First-principles data

Task: estimate the optB88-vdW result for Y4CdPdAg2 in P4/mmm (1 + 1 superlattice) (remark: doubtful: it includes the strain energy of another functional's geometry).
Answer: formation energy -0.52 eV/atom